HSE06 run on monoclinic ZrO₂, nickel atom occupying a zirconium lattice site, charge -1, spin 1/2, about C1 symmetry, nucleus: O with 2 Zr at 2.01 to 2.09 Å and 1 Ni at 2.18 Å, 2.18 Å from the atom with the most spin finished: ¹⁷O A-tensor eigenvalue of smallest magnitude = -40.3 MHz, ¹⁷O HFC principal value A_ii (second largest in magnitude) = -40.7 MHz, ¹⁷O principal hyperfine coupling constant (largest in magnitude) = -73.7 MHz, core correction A_1c to the ¹⁷O Fermi-contact hyperfine coupling = 8.36 MHz
HSE06 run on quartz (SiO₂) [P3₂21], arsenic atom occupying a silicon lattice site neighboring a sulfur atom occupying an oxygen lattice site, charge 0, spin 1/2, about C1 symmetry, nucleus: O with 1 Si at 1.63 Å and 1 As at 1.79 Å, 4.02 Å from the atom with the most spin finished: ¹⁷O A-tensor eigenvalue of smallest magnitude = -64.5 MHz, ¹⁷O HFC principal value A_ii (second largest in magnitude) = -64.9 MHz, ¹⁷O principal hyperfine coupling constant (largest in magnitude) = -159 MHz, core correction A_1c to the ¹⁷O Fermi-contact hyperfine coupling = 25.2 MHz